First-principles data

Crystal	Symmetry	System	Theory	Result
BaNbAuAs2	I-4m2	-	PBEsol	resistivity times mean free path, ρλ (in the basal plane) 21.66 10⁻¹⁶ Ω m²; resistivity times mean free path, ρλ (along c) 28.05 10⁻¹⁶ Ω m²; Poisson's ratio (Hill average) 0.328; longitudinal speed of sound in a polycrystal 3.526 km/s; transverse speed of sound in a polycrystal 1.785 km/s; elastic Debye temperature 209.0 K
W	Im-3m	+1% uniaxial strain along [111], other dimensions held	optB86b-vdW	resistivity times mean free path, ρλ (in the basal plane) 8.230 10⁻¹⁶ Ω m²; resistivity times mean free path, ρλ (along c) 8.235 10⁻¹⁶ Ω m²; energy relative to the unstrained cell 2.337 meV/atom; uniaxial stress, positive in tension 4.739 GPa
ZrTaC	R3m	-	mBEEF	resistivity times mean free path, ρλ (in the basal plane) 12.80 10⁻¹⁶ Ω m²; resistivity times mean free path, ρλ (along c) 8.289 10⁻¹⁶ Ω m²
Ag2RhCu	No. 99	same cell size and shape as Ir2RhCu	r2SCAN	resistivity times mean free path, ρλ (in the basal plane) 7.258 10⁻¹⁶ Ω m²; resistivity times mean free path, ρλ (along c) 15.52 10⁻¹⁶ Ω m²
TaZrC2	No. 160	-	r2SCAN	resistivity times mean free path, ρλ (in the basal plane) 10.49 10⁻¹⁶ Ω m²; resistivity times mean free path, ρλ (along c) 18.95 10⁻¹⁶ Ω m²
CuSiP2	No. 115	-	r2SCAN	resistivity times mean free path, ρλ (in the basal plane) 16.18 10⁻¹⁶ Ω m²; resistivity times mean free path, ρλ (along c) 31.15 10⁻¹⁶ Ω m²
Ca2AuB	No. 160	-	LDA	resistivity times mean free path, ρλ (in the basal plane) 15.43 10⁻¹⁶ Ω m²
Mo2Ge	No. 139	-	BEEF-vdW	resistivity times mean free path, ρλ (in the basal plane) 9.637 10⁻¹⁶ Ω m²; resistivity times mean free path, ρλ (along c) 9.605 10⁻¹⁶ Ω m²
Au2Cu3	No. 166	-	PBEsol	resistivity times mean free path, ρλ (in the basal plane) 10.21 10⁻¹⁶ Ω m²; resistivity times mean free path, ρλ (along c) 10.72 10⁻¹⁶ Ω m²; Poisson's ratio (Hill average) 0.366; longitudinal speed of sound in a polycrystal 3.985 km/s; transverse speed of sound in a polycrystal 1.831 km/s; elastic Debye temperature 251.4 K
ZrCo2BSi	No. 107	-	PBEsol	resistivity times mean free path, ρλ (in the basal plane) 15.11 10⁻¹⁶ Ω m²; resistivity times mean free path, ρλ (along c) 8.546 10⁻¹⁶ Ω m²; Poisson's ratio (Hill average) 0.244; longitudinal speed of sound in a polycrystal 7.572 km/s; transverse speed of sound in a polycrystal 4.406 km/s; elastic Debye temperature 643.8 K
WTaNbRu3	No. 99	-	PBEsol	resistivity times mean free path, ρλ (in the basal plane) 6.464 10⁻¹⁶ Ω m²; resistivity times mean free path, ρλ (along c) 10.31 10⁻¹⁶ Ω m²; Poisson's ratio (Hill average) 0.376; longitudinal speed of sound in a polycrystal 5.047 km/s; transverse speed of sound in a polycrystal 2.248 km/s; elastic Debye temperature 304.5 K
Ag2CuAl3	No. 156	-	PBEsol	resistivity times mean free path, ρλ (in the basal plane) 9.790 10⁻¹⁶ Ω m²; resistivity times mean free path, ρλ (along c) 13.71 10⁻¹⁶ Ω m²; Poisson's ratio (Hill average) 0.317; longitudinal speed of sound in a polycrystal 5.105 km/s; transverse speed of sound in a polycrystal 2.643 km/s; elastic Debye temperature 354.6 K
Ru2Ni	P-62m	-	PBEsol	resistivity times mean free path, ρλ (in the basal plane) 8.459 10⁻¹⁶ Ω m²; resistivity times mean free path, ρλ (along c) 5.362 10⁻¹⁶ Ω m²; Poisson's ratio (Hill average) 0.305; longitudinal speed of sound in a polycrystal 6.507 km/s; transverse speed of sound in a polycrystal 3.446 km/s; elastic Debye temperature 494.7 K
trigonal barium silicide	-	biaxially strained by -1.5% in the (0001) plane	r2SCAN	resistivity times mean free path, ρλ (in the basal plane) 27.22 10⁻¹⁶ Ω m²; resistivity times mean free path, ρλ (along c) 33.51 10⁻¹⁶ Ω m²; energy relative to the unstrained cell 5.155 meV/atom; mean in-plane stress, positive in tension -2.219 GPa
GeNb2SiSb2	P-4m2	-	PBEsol	resistivity times mean free path, ρλ (in the basal plane) 41.27 10⁻¹⁶ Ω m²; resistivity times mean free path, ρλ (along c) 51.99 10⁻¹⁶ Ω m²; Poisson's ratio (Hill average) 0.211; longitudinal speed of sound in a polycrystal 5.881 km/s; transverse speed of sound in a polycrystal 3.558 km/s; elastic Debye temperature 444.6 K
TiN (titanium mononitride)	-	biaxially strained by -1.2% in the (111) plane	LDA	resistivity times mean free path, ρλ (in the basal plane) 5.769 10⁻¹⁶ Ω m²; resistivity times mean free path, ρλ (along c) 5.934 10⁻¹⁶ Ω m²; energy relative to the unstrained cell 5.479 meV/atom; mean in-plane stress, positive in tension -7.717 GPa
ZrAl2Ga	No. 123	-	r2SCAN	resistivity times mean free path, ρλ (in the basal plane) 9.600 10⁻¹⁶ Ω m²; resistivity times mean free path, ρλ (along c) 9.226 10⁻¹⁶ Ω m²
Ti2WPd	No. 123	-	r2SCAN	resistivity times mean free path, ρλ (in the basal plane) 9.076 10⁻¹⁶ Ω m²; resistivity times mean free path, ρλ (along c) 19.63 10⁻¹⁶ Ω m²
TiPd4	No. 87	-	PBEsol	resistivity times mean free path, ρλ (in the basal plane) 15.60 10⁻¹⁶ Ω m²; resistivity times mean free path, ρλ (along c) 12.73 10⁻¹⁶ Ω m²; Poisson's ratio (Hill average) 0.352; longitudinal speed of sound in a polycrystal 5.173 km/s; transverse speed of sound in a polycrystal 2.470 km/s; elastic Debye temperature 338.5 K
Hf2Ag	No. 139	same cell size and shape as Ti2Ag	r2SCAN	resistivity times mean free path, ρλ (in the basal plane) 13.59 10⁻¹⁶ Ω m²; resistivity times mean free path, ρλ (along c) 9.860 10⁻¹⁶ Ω m²
BaPdAgGa	R3m	-	r2SCAN	resistivity times mean free path, ρλ (in the basal plane) 10.23 10⁻¹⁶ Ω m²; resistivity times mean free path, ρλ (along c) 51.78 10⁻¹⁶ Ω m²
CuRh3	No. 123	same cell size and shape as IrRh3	PBEsol	resistivity times mean free path, ρλ (in the basal plane) 5.488 10⁻¹⁶ Ω m²; resistivity times mean free path, ρλ (along c) 7.917 10⁻¹⁶ Ω m²
TaRu2Al3	No. 99	-	PBEsol	resistivity times mean free path, ρλ (in the basal plane) 18.19 10⁻¹⁶ Ω m²; resistivity times mean free path, ρλ (along c) 39.53 10⁻¹⁶ Ω m²; Poisson's ratio (Hill average) 0.262; longitudinal speed of sound in a polycrystal 6.147 km/s; transverse speed of sound in a polycrystal 3.493 km/s; elastic Debye temperature 476.4 K
BaPdInAl	R3m	-	r2SCAN	resistivity times mean free path, ρλ (in the basal plane) 12.16 10⁻¹⁶ Ω m²
MgPd2Ag	No. 123	same cell size and shape as MgPd2Zn	r2SCAN	resistivity times mean free path, ρλ (in the basal plane) 12.12 10⁻¹⁶ Ω m²; resistivity times mean free path, ρλ (along c) 10.24 10⁻¹⁶ Ω m²
Ba2SrIn	No. 99	-	r2SCAN	resistivity times mean free path, ρλ (in the basal plane) 22.45 10⁻¹⁶ Ω m²; resistivity times mean free path, ρλ (along c) 35.22 10⁻¹⁶ Ω m²
MgSc2Zn	No. 99	-	r2SCAN	resistivity times mean free path, ρλ (in the basal plane) 9.943 10⁻¹⁶ Ω m²; resistivity times mean free path, ρλ (along c) 26.01 10⁻¹⁶ Ω m²
Hf2TaIr	No. 123	same cell size and shape as Hf2TaNi	PBEsol	resistivity times mean free path, ρλ (in the basal plane) 7.033 10⁻¹⁶ Ω m²; resistivity times mean free path, ρλ (along c) 18.79 10⁻¹⁶ Ω m²
MoSi2-type Ti2Zn	I4/mmm	-	PBEsol	resistivity times mean free path, ρλ (in the basal plane) 9.446 10⁻¹⁶ Ω m²; resistivity times mean free path, ρλ (along c) 10.61 10⁻¹⁶ Ω m²
CaMgZn	No. 107	-	r2SCAN	resistivity times mean free path, ρλ (in the basal plane) 13.84 10⁻¹⁶ Ω m²; resistivity times mean free path, ρλ (along c) 11.91 10⁻¹⁶ Ω m²
NiCuAl2	No. 187	-	r2SCAN	resistivity times mean free path, ρλ (in the basal plane) 10.64 10⁻¹⁶ Ω m²; resistivity times mean free path, ρλ (along c) 9.697 10⁻¹⁶ Ω m²
Ti2Au	I4/mmm	-	vdW-DF-cx	resistivity times mean free path, ρλ (in the basal plane) 18.72 10⁻¹⁶ Ω m²; resistivity times mean free path, ρλ (along c) 15.72 10⁻¹⁶ Ω m²